Computed values

With HISS, we obtain for H interstitial in amorphous Ga-Zn-O (Ga:Zn = 1:2) (156-atom sample no. 5, Fermi level at the conduction band minimum, against ½H2) (remark: a learned potential made the glass; the activation energy is too high, to judge by measurements) an E_form,min + E_mig (long-range), charge +1 of 1.30 eV.